[ωB97M-V/C-PCM//B3LYP-D4] aqueous cleavage of the Si-O bond of SiF-O at a corner of the prism Si6O9, on the edge between its two triangles, whose other corners bear H (a cluster model of SiO2) by HF2⁻, associative attack at 1 molar etchant, with 3 more water molecules included explicitly (remark: this method missed its lab check): free energy of the Si–O bond-breaking transition state TS4 relative to the isolated reactants at 25 °C = 6.2 kJ/mol, relative Gibbs energy of the post-reaction complex (25 °C, separated reactants as zero) = -17.3 kJ/mol
[r2SCAN-D4/SMD//B3LYP-D4] breaking of the silicon–nitrogen bond of Si(CH₃)(NH₂)₂-NHSiH₃, a cluster mimicking SiCN, by the F⁻ anion with the NH₄⁺ cation in water, associative mechanism, 3 additional explicit waters, preformed etchant complex at 1 mol/L (remark: this method missed its lab check): free energy of the Si–N bond-breaking transition state TS4 relative to the isolated reactants at 25 °C = 28.8 kJ/mol, relative Gibbs energy of the post-reaction complex (25 °C, separated reactants as zero) = -35.6 kJ/mol
[PBE0-D3(BJ)/SMD//B3LYP-D4] Si-N bond breaking by H₃PO₄(aq) in SiCN modeled as a SiF₃-N(CH₃)₂ cluster, associative attack at 1 molar etchant, with 3 more water molecules included explicitly (remark: this method missed its lab check; no saddle was found, so a constrained structure stands in for it): free energy of the Si–N bond-breaking transition state TS4 relative to the isolated reactants at 25 °C = 8.2 kJ/mol
[LC-ωPBE-D3(BJ)/SMD//B3LYP-D4] breaking of the Si–N bond of SiF₂-NH by a water molecule with the aid of H₃PO₄ in aqueous medium (silicon nitride modeled as the ring cluster SiF₂NH(SiH₂NH)₂), associative attack at 1 molar etchant, with 3 more water molecules included explicitly (remark: this method missed its lab check): G_rel of the 4th TS (2 hydrogen transfers, 25 °C, zero at separated reactants) = 9.5 kJ/mol, G_rel of the 4th intermediate (adduct, 25 °C, separated reactants as reference) = -47.5 kJ/mol, Gibbs energy of the fifth transition state relative to the separated reactants (Si-O breaks and 3 H transfers, 25 °C) = 29.5 kJ/mol, free-energy difference at 25 °C (fifth intermediate, an adduct, minus separated reactants) = 12.6 kJ/mol, Gibbs energy of the sixth transition state relative to the separated reactants, H transfer, 25 °C = 16.4 kJ/mol, Gibbs free energy of intermediate 6 (adduct) relative to the separated reactants at 25 °C = 4.8 kJ/mol